compound; space group; system; functional; volume [Å³ per atom]
MoAgCl6; R-3; +1% uniaxial strain along [1-100]; PET-OMat-S (machine-learned potential); 25
Ta5Se4; I4/m; -; GAM; 18
InSe (indium monoselenide); C2/m; -0.5% biaxial strain in the (100) plane; optPBE-vdW; 29
Y2Ni3; Cmce; -; OFR2; 17